Computed values

| crystal | symmetry | functional | result |
|---|---|---|---|
| tetragonal Sc3NbRh4 | P4/mmm, #123 | r2SCAN | Sc 3d orbital occupancy per atom 1.8; DOS-weighted average of E − EF over occupied Sc 3d states -2.74 eV; Nb 4d orbital occupancy per atom 4.1; DOS-weighted average of E − EF over occupied Nb 4d states -2.83 eV; Rh 4d orbital occupancy per atom 8.4; DOS-weighted average of E − EF over occupied Rh 4d states -3.04 eV |
| tetragonal FePaGe2O8 | I-4m2, #119 | r²SCAN+U | Fe 3d orbital occupancy per atom 5.6; band center ε_3d − E_VBM of occupied Fe states -6.06 eV; Pa 6d orbital occupancy per atom 1.5; band center ε_6d − E_VBM of occupied Pa states -3.33 eV; Pa 5f orbital occupancy per atom 1.4; band center ε_5f − E_VBM of occupied Pa states -2.04 eV |
| orthorhombic Ti3Ag2In3 | Immm, #71 | r2SCAN | Ti 3d orbital occupancy per atom 2.9; DOS-weighted average of E − EF over occupied Ti 3d states -1.34 eV; Ag 4d orbital occupancy per atom 9.8; DOS-weighted average of E − EF over occupied Ag 4d states -5.50 eV; In 5s orbital occupancy per atom 1.1; DOS-weighted average of E − EF over occupied In 5s states -6.39 eV |
| tetragonal Sr2Pt4InSb3 | P-4m2, #115 | r2SCAN | Sb 5s orbital occupancy per atom 1.6; DOS-weighted average of E − EF over occupied Sb 5s states -10.17 eV; Sb 5p orbital occupancy per atom 3.6; DOS-weighted average of E − EF over occupied Sb 5p states -3.96 eV |
| orthorhombic Pr2Ta3O8Se2 | Pnnm, #58 | r2SCAN | Se 4p orbital occupancy per atom 4.6; band center ε_4p − E_VBM of occupied Se states -2.82 eV |
| Sr2HfZrO6 | Fm-3m | r2SCAN | Hf 5d orbital occupancy per atom 1.8; band center ε_5d − E_VBM of occupied Hf states -2.99 eV; Zr 4d orbital occupancy per atom 1.8; band center ε_4d − E_VBM of occupied Zr states -3.00 eV; O 2p orbital occupancy per atom 5.1; band center ε_2p − E_VBM of occupied O states -1.87 eV |
| orthorhombic La2GeB2O8 | Pbcn, #60 | r2SCAN | Ge 4p orbital occupancy per atom 1.0; band center ε_4p − E_VBM of occupied Ge states -3.95 eV; B 2p orbital occupancy per atom 1.0; band center ε_2p − E_VBM of occupied B states -4.96 eV; O 2p orbital occupancy per atom 4.9; band center ε_2p − E_VBM of occupied O states -2.36 eV |
| rhombohedral SrNiPd2Ga4 | R-3m, #166 | r2SCAN | Ni 3d orbital occupancy per atom 8.9; DOS-weighted average of E − EF over occupied Ni 3d states -1.99 eV; Pd 4d orbital occupancy per atom 9.3; DOS-weighted average of E − EF over occupied Pd 4d states -3.74 eV; Ga 4s orbital occupancy per atom 1.2; DOS-weighted average of E − EF over occupied Ga 4s states -6.67 eV |
| C12H8IN3 | P-1 | r²SCAN+rVV10 | C 2p orbital occupancy per atom 2.8; band center ε_2p − E_VBM of occupied C states -4.87 eV; H 1s orbital occupancy per atom 0.7; band center ε_1s − E_VBM of occupied H states -5.94 eV; N 2p orbital occupancy per atom 3.2; band center ε_2p − E_VBM of occupied N states -3.99 eV |
| PtCuZnAl | F-43m | r2SCAN | Pt 5d orbital occupancy per atom 9.2; DOS-weighted average of E − EF over occupied Pt 5d states -4.15 eV; Cu 3d orbital occupancy per atom 9.8; DOS-weighted average of E − EF over occupied Cu 3d states -3.56 eV; Zn 3d orbital occupancy per atom 10; DOS-weighted average of E − EF over occupied Zn 3d states -7.86 eV |
| monoclinic Ba2NiP2 | C2/m, #12 | r²SCAN+rVV10 | Ba 5p orbital occupancy per atom 6.0; DOS-weighted average of E − EF over occupied Ba 5p states -13.39 eV; Ni 3d orbital occupancy per atom 9.0; DOS-weighted average of E − EF over occupied Ni 3d states -1.57 eV; P 3p orbital occupancy per atom 4.4; DOS-weighted average of E − EF over occupied P 3p states -2.46 eV |
| tetragonal YIr3P | I4mm, #107 | r2SCAN | Y 4d orbital occupancy per atom 2.1; DOS-weighted average of E − EF over occupied Y 4d states -2.83 eV; Ir 5d orbital occupancy per atom 8.0; DOS-weighted average of E − EF over occupied Ir 5d states -2.96 eV; P 3p orbital occupancy per atom 3.4; DOS-weighted average of E − EF over occupied P 3p states -5.70 eV |